Relaxed structures from a DFT study of these cases:
- H2 adsorbed on Si(100)-(2×1), with one H on each dimer atom, carrying the product of Si-H* + RuCp2 → Si-Ru(C5H5)* + CpH
- the reaction Ru(C5H5)* + H2 → RuH* + CpH (with further changes of bonds) on Si(100)-(2×1), with one H on each dimer atom, carrying the product of Si-H* + RuCp2 → Si-Ru(C5H5)* + CpH

They can include metastable forms and reference structures, such as a clean host or a free molecule. Learned potentials proposed many of the starting structures, and made any amorphous part.

A slab (C5H28RuSi56), relaxed in r2SCAN+rVV10 with the first 32 atoms held:
90
Lattice="10.8715 0 0 0 10.8715 0 0 0 30" pbc="T T F"
H 0.806 0.806 6.006
H 6.239 0.804 6
H 1.912 1.912 6.006
H 7.35 1.914 6
H 3.524 3.524 6.006
H 8.957 3.522 6
H 4.63 4.63 6.006
H 10.068 4.632 6
H 0.804 6.239 6
H 6.242 6.242 6.006
H 7.348 7.348 6.006
H 1.914 7.35 6
H 3.522 8.957 6
H 8.959 8.959 6.006
H 4.632 10.068 6
H 10.066 10.066 6.006
Si 0 0 6.928
Si 5.436 0 6.928
Si 2.718 2.718 6.928
Si 8.154 2.718 6.928
Si 0 5.436 6.928
Si 5.436 5.436 6.928
Si 2.718 8.154 6.928
Si 8.154 8.154 6.928
Si 4.077 1.359 8.287
Si 9.513 1.359 8.287
Si 1.359 4.077 8.287
Si 6.795 4.077 8.287
Si 4.077 6.795 8.287
Si 9.513 6.795 8.287
Si 1.359 9.513 8.287
Si 6.795 9.513 8.287
Si 8.129 0.029 9.637
Si 5.458 2.695 9.641
Si 10.847 2.742 9.645
Si 2.695 5.459 9.641
Si 0.025 8.131 9.637
Si 2.743 10.847 9.645
Si 8.172 5.416 9.651
Si 5.419 8.169 9.651
Si 1.36 1.359 10.916
Si 4.08 4.079 10.913
Si 6.794 6.791 10.945
Si 9.519 9.523 10.899
Si 6.795 1.359 11.081
Si 9.508 4.075 11.089
Si 1.356 6.794 11.076
Si 4.08 9.509 11.087
Si 0.001 0 12.227
Si 2.72 2.72 12.224
Si 8.172 8.166 12.226
Si 5.435 5.421 12.262
Si 5.438 0.001 12.487
Si 8.148 2.712 12.491
Si 0.001 5.439 12.482
Si 2.708 8.153 12.48
Si 9.593 1.28 13.723
Si 3.998 1.437 13.72
Si 1.433 3.997 13.716
Si 4.121 6.71 13.733
Si 9.441 6.883 13.715
Si 6.898 9.451 13.719
Si 1.283 9.594 13.722
Si 6.732 4.144 13.758
Si 6.015 7.564 14.798
Si 2.213 0.509 14.938
Si 0.509 2.21 14.937
Si 3.212 4.915 14.95
Si 7.676 5.933 14.937
Si 10.378 8.656 14.947
Si 4.923 3.217 14.951
Si 8.679 10.364 14.955
H 2.592 0.131 16.333
H 0.131 2.592 16.332
H 2.811 5.281 16.344
H 10.759 8.277 16.343
H 8.295 10.746 16.35
H 5.256 2.817 16.355
H 5.741 7.97 16.431
Ru 6.915 6.861 17.027
H 7.124 4.048 17.527
H 4.714 5.221 17.834
C 6.942 4.984 18.031
C 5.655 5.616 18.187
C 7.917 5.82 18.644
H 8.979 5.638 18.691
C 5.837 6.805 18.972
C 7.222 6.951 19.206
H 5.063 7.495 19.27
H 7.691 7.787 19.704

A slab (C5H30RuSi56), relaxed in r2SCAN+rVV10 with the first 32 atoms held:
92
Lattice="10.8715 0 0 0 10.8715 0 0 0 30" pbc="T T F"
H 0.806 0.806 6.006
H 6.239 0.804 6
H 1.912 1.912 6.006
H 7.35 1.914 6
H 3.524 3.524 6.006
H 8.957 3.522 6
H 4.63 4.63 6.006
H 10.068 4.632 6
H 0.804 6.239 6
H 6.242 6.242 6.006
H 7.348 7.348 6.006
H 1.914 7.35 6
H 3.522 8.957 6
H 8.959 8.959 6.006
H 4.632 10.068 6
H 10.066 10.066 6.006
Si 0 0 6.928
Si 5.436 0 6.928
Si 2.718 2.718 6.928
Si 8.154 2.718 6.928
Si 0 5.436 6.928
Si 5.436 5.436 6.928
Si 2.718 8.154 6.928
Si 8.154 8.154 6.928
Si 4.077 1.359 8.287
Si 9.513 1.359 8.287
Si 1.359 4.077 8.287
Si 6.795 4.077 8.287
Si 4.077 6.795 8.287
Si 9.513 6.795 8.287
Si 1.359 9.513 8.287
Si 6.795 9.513 8.287
Si 8.13 0.028 9.639
Si 5.459 2.695 9.64
Si 10.844 2.743 9.643
Si 2.698 5.458 9.64
Si 0.026 8.131 9.638
Si 2.744 10.844 9.644
Si 8.17 5.418 9.651
Si 5.418 8.169 9.651
Si 1.356 1.357 10.909
Si 4.084 4.08 10.913
Si 6.794 6.794 10.949
Si 9.514 9.516 10.902
Si 6.795 1.362 11.08
Si 9.506 4.077 11.087
Si 1.362 6.795 11.076
Si 4.081 9.507 11.087
Si 2.716 2.718 12.213
Si 8.165 8.172 12.24
Si 10.87 10.87 12.222
Si 5.434 5.424 12.267
Si 5.442 0.002 12.482
Si 8.147 2.716 12.493
Si 0 5.441 12.474
Si 2.716 8.149 12.487
Si 9.586 1.274 13.718
Si 3.989 1.43 13.704
Si 1.425 3.99 13.702
Si 9.453 6.878 13.722
Si 6.882 9.457 13.738
Si 1.28 9.59 13.716
Si 6.721 4.136 13.771
Si 4.126 6.707 13.752
Si 2.208 0.507 14.93
Si 0.503 2.206 14.929
Si 4.904 3.203 14.943
Si 3.197 4.905 14.942
Si 7.634 5.991 14.906
Si 5.989 7.601 14.85
Si 10.377 8.664 14.948
Si 8.675 10.366 14.962
H 2.592 0.133 16.326
H 0.13 2.594 16.324
H 5.239 2.782 16.339
H 2.782 5.27 16.332
H 10.769 8.288 16.34
H 8.311 10.766 16.355
H 8.424 6.931 16.532
H 5.863 7.997 16.496
Ru 6.919 6.797 17.075
H 7.617 8.22 17.222
H 7.132 3.864 17.548
H 4.64 4.88 17.606
C 6.828 4.774 18.043
C 5.514 5.313 18.065
C 7.675 5.636 18.807
C 5.546 6.51 18.848
H 8.729 5.493 18.988
H 4.703 7.148 19.062
C 6.873 6.697 19.317
H 7.222 7.514 19.928

A slab (C5H28RuSi56), relaxed in r2SCAN+rVV10 with the first 32 atoms held:
90
Lattice="10.8715 0 0 0 10.8715 0 0 0 30" pbc="T T F"
H 0.806 0.806 6.006
H 6.239 0.804 6
H 1.912 1.912 6.006
H 7.35 1.914 6
H 3.524 3.524 6.006
H 8.957 3.522 6
H 4.63 4.63 6.006
H 10.068 4.632 6
H 0.804 6.239 6
H 6.242 6.242 6.006
H 7.348 7.348 6.006
H 1.914 7.35 6
H 3.522 8.957 6
H 8.959 8.959 6.006
H 4.632 10.068 6
H 10.066 10.066 6.006
Si 0 0 6.928
Si 5.436 0 6.928
Si 2.718 2.718 6.928
Si 8.154 2.718 6.928
Si 0 5.436 6.928
Si 5.436 5.436 6.928
Si 2.718 8.154 6.928
Si 8.154 8.154 6.928
Si 4.077 1.359 8.287
Si 9.513 1.359 8.287
Si 1.359 4.077 8.287
Si 6.795 4.077 8.287
Si 4.077 6.795 8.287
Si 9.513 6.795 8.287
Si 1.359 9.513 8.287
Si 6.795 9.513 8.287
Si 8.131 0.023 9.64
Si 5.458 2.693 9.636
Si 10.848 2.743 9.645
Si 2.689 5.461 9.636
Si 0.023 8.132 9.641
Si 2.743 10.847 9.646
Si 8.175 5.418 9.651
Si 5.421 8.172 9.651
Si 1.359 1.359 10.918
Si 4.066 4.07 10.897
Si 6.8 6.797 10.944
Si 9.51 9.51 10.914
Si 6.796 1.362 11.075
Si 9.516 4.081 11.089
Si 1.358 6.794 11.081
Si 4.081 9.51 11.087
Si 2.719 2.718 12.23
Si 5.423 5.416 12.221
Si 10.87 10.869 12.224
Si 8.169 8.155 12.263
Si 5.437 0.01 12.481
Si 8.151 2.717 12.481
Si 0.007 5.442 12.493
Si 2.716 8.151 12.484
Si 9.593 1.285 13.717
Si 3.997 1.435 13.724
Si 1.44 3.997 13.727
Si 6.706 4.148 13.71
Si 4.139 6.691 13.713
Si 6.879 9.47 13.735
Si 1.281 9.591 13.719
Si 9.446 6.858 13.759
Si 6.023 7.573 14.792
Si 2.21 0.504 14.938
Si 0.509 2.208 14.938
Si 4.936 3.214 14.947
Si 7.651 5.913 14.93
Si 3.229 4.913 14.955
Si 10.374 8.668 14.952
Si 8.676 10.377 14.951
H 2.587 0.124 16.334
H 0.129 2.581 16.335
H 5.319 2.838 16.344
H 8.312 10.777 16.346
H 2.855 5.301 16.351
H 5.603 7.834 16.422
H 10.775 8.337 16.356
Ru 6.694 6.644 17.015
H 9.509 6.518 17.492
H 8.257 8.879 17.853
C 8.571 6.657 18.006
C 7.898 7.919 18.193
H 7.995 4.586 18.64
C 7.776 5.641 18.61
C 6.724 7.682 18.987
C 6.628 6.288 19.193
H 6.011 8.426 19.308
H 5.812 5.781 19.686

A slab (H24RuSi56), relaxed in r2SCAN+rVV10 with the first 32 atoms held:
81
Lattice="10.8715 0 0 0 10.8715 0 0 0 30" pbc="T T F"
H 0.806 0.806 6.006
H 6.239 0.804 6
H 1.912 1.912 6.006
H 7.35 1.914 6
H 3.524 3.524 6.006
H 8.957 3.522 6
H 4.63 4.63 6.006
H 10.068 4.632 6
H 0.804 6.239 6
H 6.242 6.242 6.006
H 7.348 7.348 6.006
H 1.914 7.35 6
H 3.522 8.957 6
H 8.959 8.959 6.006
H 4.632 10.068 6
H 10.066 10.066 6.006
Si 0 0 6.928
Si 5.436 0 6.928
Si 2.718 2.718 6.928
Si 8.154 2.718 6.928
Si 0 5.436 6.928
Si 5.436 5.436 6.928
Si 2.718 8.154 6.928
Si 8.154 8.154 6.928
Si 4.077 1.359 8.287
Si 9.513 1.359 8.287
Si 1.359 4.077 8.287
Si 6.795 4.077 8.287
Si 4.077 6.795 8.287
Si 9.513 6.795 8.287
Si 1.359 9.513 8.287
Si 6.795 9.513 8.287
Si 8.136 0.01 9.637
Si 5.461 2.689 9.63
Si 10.852 2.744 9.648
Si 2.688 5.462 9.631
Si 0.01 8.136 9.637
Si 2.744 10.851 9.648
Si 8.175 5.421 9.656
Si 5.422 8.174 9.656
Si 1.359 1.36 10.927
Si 4.067 4.068 10.885
Si 9.496 9.496 10.933
Si 6.799 6.799 10.954
Si 6.796 1.344 11.058
Si 9.521 4.083 11.093
Si 1.343 6.796 11.06
Si 4.083 9.519 11.093
Si 2.727 2.728 12.233
Si 5.414 5.412 12.211
Si 10.866 10.866 12.227
Si 8.15 8.149 12.313
Si 5.446 0.02 12.495
Si 8.169 2.676 12.45
Si 0.019 5.447 12.5
Si 2.675 8.167 12.452
Si 9.605 1.283 13.726
Si 4.006 1.453 13.733
Si 1.457 4.009 13.736
Si 6.725 4.103 13.657
Si 4.105 6.725 13.658
Si 1.28 9.603 13.726
Si 9.493 6.874 13.797
Si 6.878 9.501 13.79
Si 5.958 7.591 14.745
Si 7.578 5.957 14.754
Si 2.219 0.516 14.945
Si 0.519 2.221 14.945
Si 4.952 3.246 14.96
Si 3.256 4.949 14.966
Si 10.391 8.691 14.994
Si 8.692 10.394 14.993
H 2.596 0.13 16.337
H 0.132 2.594 16.338
Ru 5.901 5.926 16.314
H 5.338 2.881 16.364
H 2.889 5.331 16.37
H 10.798 8.338 16.386
H 8.334 10.8 16.384
H 7.16 5.974 17.245
H 5.976 7.196 17.228

A slab (H24RuSi56), relaxed in r2SCAN+rVV10 with the first 32 atoms held:
81
Lattice="10.8715 0 0 0 10.8715 0 0 0 30" pbc="T T F"
H 0.806 0.806 6.006
H 6.239 0.804 6
H 1.912 1.912 6.006
H 7.35 1.914 6
H 3.524 3.524 6.006
H 8.957 3.522 6
H 4.63 4.63 6.006
H 10.068 4.632 6
H 0.804 6.239 6
H 6.242 6.242 6.006
H 7.348 7.348 6.006
H 1.914 7.35 6
H 3.522 8.957 6
H 8.959 8.959 6.006
H 4.632 10.068 6
H 10.066 10.066 6.006
Si 0 0 6.928
Si 5.436 0 6.928
Si 2.718 2.718 6.928
Si 8.154 2.718 6.928
Si 0 5.436 6.928
Si 5.436 5.436 6.928
Si 2.718 8.154 6.928
Si 8.154 8.154 6.928
Si 4.077 1.359 8.287
Si 9.513 1.359 8.287
Si 1.359 4.077 8.287
Si 6.795 4.077 8.287
Si 4.077 6.795 8.287
Si 9.513 6.795 8.287
Si 1.359 9.513 8.287
Si 6.795 9.513 8.287
Si 8.132 0.014 9.639
Si 5.457 2.704 9.646
Si 10.85 2.741 9.642
Si 8.176 5.414 9.648
Si 2.704 5.457 9.646
Si 0.014 8.132 9.639
Si 5.414 8.176 9.648
Si 2.741 10.85 9.642
Si 1.362 1.362 10.916
Si 4.096 4.096 10.944
Si 6.796 6.796 10.932
Si 9.505 9.505 10.929
Si 6.793 1.35 11.061
Si 9.514 4.073 11.082
Si 1.35 6.793 11.061
Si 4.072 9.513 11.082
Si 0 0 12.228
Si 2.724 2.723 12.232
Si 5.459 5.46 12.289
Si 8.145 8.145 12.265
Si 5.431 0.014 12.472
Si 8.159 2.686 12.457
Si 0.014 5.431 12.472
Si 2.686 8.159 12.457
Si 9.591 1.274 13.721
Si 4.001 1.444 13.726
Si 1.444 4.001 13.726
Si 6.762 4.099 13.736
Si 4.1 6.762 13.736
Si 9.477 6.86 13.737
Si 6.859 9.477 13.737
Si 1.274 9.592 13.721
Si 2.212 0.507 14.938
Si 0.507 2.212 14.937
Si 4.936 3.231 14.947
Si 3.231 4.936 14.947
Si 7.704 5.887 14.93
Si 5.887 7.705 14.93
Si 10.367 8.666 14.959
Si 8.666 10.368 14.959
H 2.587 0.128 16.332
H 0.128 2.587 16.331
H 5.299 2.852 16.345
H 2.852 5.299 16.345
H 10.759 8.289 16.347
H 8.289 10.759 16.347
Ru 6.657 6.656 16.742
H 7.751 7.752 16.816
H 6.785 6.785 18.375

A slab (C5H28RuSi56), relaxed in r2SCAN+rVV10 with the first 32 atoms held:
90
Lattice="10.8715 0 0 0 10.8715 0 0 0 30" pbc="T T F"
H 0.806 0.806 6.006
H 6.239 0.804 6
H 1.912 1.912 6.006
H 7.35 1.914 6
H 3.524 3.524 6.006
H 8.957 3.522 6
H 4.63 4.63 6.006
H 10.068 4.632 6
H 0.804 6.239 6
H 6.242 6.242 6.006
H 7.348 7.348 6.006
H 1.914 7.35 6
H 3.522 8.957 6
H 8.959 8.959 6.006
H 4.632 10.068 6
H 10.066 10.066 6.006
Si 0 0 6.928
Si 5.436 0 6.928
Si 2.718 2.718 6.928
Si 8.154 2.718 6.928
Si 0 5.436 6.928
Si 5.436 5.436 6.928
Si 2.718 8.154 6.928
Si 8.154 8.154 6.928
Si 4.077 1.359 8.287
Si 9.513 1.359 8.287
Si 1.359 4.077 8.287
Si 6.795 4.077 8.287
Si 4.077 6.795 8.287
Si 9.513 6.795 8.287
Si 1.359 9.513 8.287
Si 6.795 9.513 8.287
Si 8.131 0.023 9.641
Si 5.459 2.693 9.636
Si 10.848 2.743 9.645
Si 2.69 5.461 9.637
Si 0.024 8.132 9.641
Si 2.743 10.847 9.645
Si 8.174 5.418 9.651
Si 5.42 8.172 9.65
Si 1.359 1.358 10.917
Si 4.067 4.071 10.898
Si 6.799 6.796 10.944
Si 9.511 9.51 10.913
Si 6.796 1.363 11.076
Si 9.515 4.081 11.089
Si 1.36 6.795 11.081
Si 4.081 9.51 11.087
Si 2.719 2.718 12.228
Si 5.423 5.417 12.224
Si 10.87 10.869 12.225
Si 8.169 8.154 12.261
Si 5.437 0.01 12.48
Si 8.15 2.718 12.482
Si 0.006 5.442 12.491
Si 2.717 8.151 12.486
Si 9.593 1.286 13.716
Si 3.997 1.435 13.723
Si 1.439 3.997 13.724
Si 6.706 4.15 13.715
Si 4.139 6.691 13.717
Si 6.88 9.47 13.732
Si 1.281 9.591 13.72
Si 9.445 6.857 13.757
Si 6.025 7.575 14.795
Si 2.209 0.505 14.938
Si 0.509 2.209 14.937
Si 4.934 3.213 14.947
Si 7.656 5.914 14.938
Si 8.675 10.376 14.949
Si 3.226 4.911 14.955
Si 10.373 8.666 14.951
H 2.588 0.126 16.333
H 0.127 2.586 16.333
H 5.314 2.834 16.343
H 2.848 5.297 16.35
H 8.308 10.776 16.344
H 5.622 7.852 16.423
H 10.771 8.33 16.354
Ru 6.73 6.679 17.028
H 9.537 6.397 17.537
H 8.435 8.847 17.787
C 8.606 6.618 18.036
C 8.012 7.927 18.159
H 7.889 4.618 18.739
C 7.74 5.684 18.667
C 6.816 7.798 18.946
C 6.629 6.425 19.214
H 6.15 8.6 19.223
H 5.781 5.993 19.724

A slab (H24RuSi56), relaxed in r2SCAN+rVV10 with the first 32 atoms held:
81
Lattice="10.8715 0 0 0 10.8715 0 0 0 30" pbc="T T F"
H 0.806 0.806 6.006
H 6.239 0.804 6
H 1.912 1.912 6.006
H 7.35 1.914 6
H 3.524 3.524 6.006
H 8.957 3.522 6
H 4.63 4.63 6.006
H 10.068 4.632 6
H 0.804 6.239 6
H 6.242 6.242 6.006
H 7.348 7.348 6.006
H 1.914 7.35 6
H 3.522 8.957 6
H 8.959 8.959 6.006
H 4.632 10.068 6
H 10.066 10.066 6.006
Si 0 0 6.928
Si 5.436 0 6.928
Si 2.718 2.718 6.928
Si 8.154 2.718 6.928
Si 0 5.436 6.928
Si 5.436 5.436 6.928
Si 2.718 8.154 6.928
Si 8.154 8.154 6.928
Si 4.077 1.359 8.287
Si 9.513 1.359 8.287
Si 1.359 4.077 8.287
Si 6.795 4.077 8.287
Si 4.077 6.795 8.287
Si 9.513 6.795 8.287
Si 1.359 9.513 8.287
Si 6.795 9.513 8.287
Si 8.133 0.013 9.645
Si 5.454 2.711 9.644
Si 10.851 2.738 9.64
Si 8.177 5.412 9.642
Si 2.709 5.456 9.645
Si 0.011 8.135 9.646
Si 5.411 8.178 9.647
Si 2.741 10.847 9.641
Si 1.359 1.357 10.915
Si 6.796 6.791 10.92
Si 9.494 9.496 10.949
Si 4.093 4.093 10.952
Si 6.791 1.362 11.055
Si 9.516 4.075 11.074
Si 1.366 6.8 11.057
Si 4.073 9.516 11.085
Si 2.719 2.716 12.233
Si -0.001 10.867 12.233
Si 5.453 5.474 12.285
Si 8.113 8.136 12.278
Si 0.032 5.426 12.447
Si 5.438 0.023 12.46
Si 8.162 2.695 12.455
Si 2.706 8.148 12.473
Si 9.588 1.275 13.722
Si 3.998 1.434 13.722
Si 1.442 4.001 13.721
Si 6.726 4.09 13.722
Si 9.49 6.845 13.705
Si 6.814 9.453 13.734
Si 1.28 9.587 13.725
Si 4.139 6.76 13.754
Si 2.207 0.507 14.94
Si 0.503 2.213 14.934
Si 3.222 4.94 14.944
Si 7.771 5.811 14.918
Si 10.353 8.662 14.936
Si 8.636 10.359 14.928
Si 4.912 3.222 14.952
Si 5.616 7.978 15.136
H 4.741 8.843 16.021
H 2.578 0.138 16.339
H 0.124 2.592 16.329
H 5.297 2.837 16.341
H 2.829 5.293 16.341
H 10.721 8.283 16.334
H 8.285 10.734 16.333
Ru 7.003 6.913 16.589
H 5.879 5.841 16.711
